Simulation summary

Compound	Case	Method	Total magnetic moment per cell [μB]	Largest local spin magnetic moment μ<sub>spin</sub> [μB]
elpasolite dipotassium sodium aluminum hexafluoride	neutral missing Al atom, supercell size: 40 atoms	PBEsol	3	0.444